{"compound": "c-Si", "system": "sulfur substitutional (SSi)", "measured": "Si (Fd-3m): defect level below the conduction band = 613.5 meV (single crystal, for S, double donor, +/2+, isolated tetrahedral, 1s(A1) ground state), defect level below the conduction band = 0.3 eV (for S, donor, dilute sulfur doping)", "method": "r2SCAN", "(2+/+) double donor level above the valence band [eV]": 0.22, "(+/0) donor level above the valence band [eV]": 0.58}
{"compound": "wurtzite AlN", "space_group": "P6₃mc", "system": "lithium–hafnium defect pair (LiAl–HfAl)", "method": "r2SCAN", "remark": "at or just beyond a band edge in HSE06", "(-/2-) double acceptor level above the valence band [eV]": 5.25}
{"compound": "ferroelectric orthorhombic ZrO₂", "system": "oxygen-site silicon (SiO), Wyckoff site 4a, x = 0.13, y = 0.43, z = 0.36", "method": "r²SCAN with HSE06 band edges", "remark": "further charges may be stable", "(4+/2+) transition level above the valence band [eV]": 3.40, "(4+/2+) transition level below the conduction band [eV]": 2.09, "(2+/+) double donor level above the valence band [eV]": 3.84, "(2+/+) double donor level below the conduction band [eV]": 1.65, "(+/0) donor level above the valence band [eV]": 3.87, "donor ionization energy (+/0) [eV]": 1.62}
{"compound": "CuGaTeSe", "space_group": "Cc", "system": "vacant copper site (VCu)", "method": "HSE06", "acceptor ionization energy (0/-) [eV]": 0.04, "(0/-) acceptor level below the conduction band [eV]": 1.32}